- cubic Rb3AgO in Pm-3m, no. 221: HSE cell volume per atom 36 A^3/atom
- tetragonal BaCu2Te2 in I4/mmm, no. 139: r²SCAN crystal density 6.67 g/cm3, formation energy ΔE_cp relative to the most competing phases 78 meV per atom, cohesive energy (E_coh) 3.69 eV per atom
- BaIn3Sn in I4mm: GGA-PBEsol magnetic moment 0.0 μ_B/atom
- orthorhombic Sr3PbN in Pnma, no. 62: r²SCAN E_f -0.8 eV per atom
- cubic Li2PdSb in F-43m, no. 216: r²SCAN electrical resistivity at 300 K 14 micro-ohm cm
- cubic SiP in Fm-3m, no. 225: PBEsol with the coupling to phonons electronic heat capacity coefficient γ_el 2.13 mJ/(mol K²)
- orthorhombic Sr2OI2 in Ibam, no. 72: r²SCAN electronic part of the relative permittivity at the r²SCAN level 3.72
- MgRhTe in F-43m: r²SCAN ω_ln 12.2 meV, λ_L (clean limit, r2SCAN) 47 nm, clean-limit coherence length (r2SCAN) 993 nm, λ_ep⟨(ħω)²⟩ with the r²SCAN functional 106 meV²